{"formula": "CHCHC adsorbed on Rh(211)", "xc": "rev-vdW-DF2", "smallest bond length between C of the adsorbate and Rh of the surface [Å]": 1.96, "r_max(C–C), adsorbate-internal bonds [Å]": 1.44, "internal C-H bond length of the adsorbate [Å]": 1.10}
{"formula": "CH2CCH2 on MnP-type RhSi(011), Si-terminated, in the b < a < c axis setting", "xc": "rev-vdW-DF2", "smallest bond length between C of the adsorbate and Rh of the surface [Å]": 2.27, "smallest bond length between C of the adsorbate and Si of the surface [Å]": 1.92, "longest C–H bond in the adsorbed species [Å]": 1.10, "r_max(C–C), adsorbate-internal bonds [Å]": 1.53}
{"formula": "CNH adsorbed on RhAl(110) exposing both Al and Rh atoms", "xc": "rev-vdW-DF2", "smallest bond length between C of the adsorbate and Rh of the surface [Å]": 1.89, "internal C-N bond length of the adsorbate [Å]": 1.19, "internal N-H bond length of the adsorbate [Å]": 1.01}